Simulation summary

amorphous Si28B6P4O75 (BPSG, 3 B : 2 P : 14 Si), reaction P-O + HBr → P-Br + H-O of one molecule with one P-O bond, product structure for a typical bond of length 1.56 Å, where the P under attack has 4 O neighbors and the departing O has 1 P and 1 Si, at 138° to the bond; r²SCAN+rVV10 (remark: the glass is a bond-switching model); Bader charge on P at the site of attack 3.32 e; partial charge (Bader) on the leaving O -1.49 e; Bader charge on the Br atom of the molecule -0.33 e; transferred-H Bader charge 0.68 e